{"formula": "bare Ru(0001) surface", "case": "reaction [C4H9S]* + Hf(OiPr)4 → OiPr* + [C4H9S]Hf(OiPr)3 (Hf(OiPr)4 = tetraisopropoxohafnium) at a full inhibitor layer of butanethiol (bound by BuSH → C4H9S* + ½ H2; 5.7 per nm²), A = 1.57 nm², P = 10 Pa", "xc": "transition-state theory on rev-vdW-DF2//r2SCAN+rVV10", "remark": "not checked against measurements; a structure isn't fully relaxed; a surface atom is drawn up, over an unknown barrier; an inhibitor lifts off the surface, over an unknown barrier; from a constrained structure, not a true saddle; the final products' energy is unknown; with estimated vibrations", "log10 of the net rate per site in s⁻¹ at 150 °C, ignoring competing reactions": -80.7, "log10 of the net rate per site in s⁻¹ at 250 °C, ignoring competing reactions": -66.2, "log10 of the net rate per site in s⁻¹ at 350 °C, ignoring competing reactions": -56.3}
{"formula": "methylated amorphous SiO2 (a model of SiOCH), with 2.8 Si-CH3 and 1.4 OH per nm²", "case": "reaction GeH4 → GeH3* + H* (with the H going to the surface's O, opening one of the surface's Si-O bonds), 1.45 nm² cell, gas at 10 Pa", "xc": "transition-state theory on r2SCAN+rVV10", "remark": "this method missed its lab check on sticking probabilities; a lower path may exist; one patch of a glass that a learned potential made; the slab may have a lower form; with estimated vibrations", "log10 of the net rate per site in s⁻¹ at 150 °C, ignoring competing reactions": -29.7, "log10 of the net rate per site in s⁻¹ at 250 °C, ignoring competing reactions": -23.7, "log10 of the net rate per site in s⁻¹ at 350 °C, ignoring competing reactions": -19.6, "log10 of the net rate per site in s⁻¹ at 450 °C, ignoring competing reactions": -16.7}
{"formula": "amorphous Al2O3 with 7.2 OH per nm²", "case": "reaction [C2H3O2]* + WCl5 → Cl* + [C2H3O2]WCl4* at a full inhibitor layer of acetic acid (bound by AcOH + OH* → C2H3O2* + H2O; 5.4 per nm²), 1.11 nm² cell, gas at 10 Pa", "xc": "transition-state theory on r2SCAN+rVV10", "remark": "not checked against measurements; from a constrained structure, not a true saddle; one patch of a glass that a learned potential made; other bonds change too; the product can fall back, so it assumes a further step that takes 1 s; the reference layer relaxed to a lower form; the slab has a lower form; with estimated vibrations", "log10 of the net rate per site in s⁻¹ at 250 °C, ignoring competing reactions": -12.0, "log10 of the net rate per site in s⁻¹ at 400 °C, ignoring competing reactions": -12.2, "log10 of the net rate per site in s⁻¹ at 550 °C, ignoring competing reactions": -12.6}
{"formula": "bare Cu(111) surface", "case": "reaction benzotriazole → C6H4N3* + H* (by N-H scission), A = 0.88 nm², P = 10 Pa", "xc": "transition-state theory on rev-vdW-DF2//r2SCAN+rVV10", "remark": "this method missed its lab check on sticking probabilities; assumes that the H is carried off", "log10 of the net rate per site in s⁻¹ at 150 °C, ignoring competing reactions": 0.9, "log10 of the net rate per site in s⁻¹ at 250 °C, ignoring competing reactions": 0.6, "log10 of the net rate per site in s⁻¹ at 350 °C, ignoring competing reactions": 0.5, "log10 of the net rate per site in s⁻¹ at 450 °C, ignoring competing reactions": 0.5}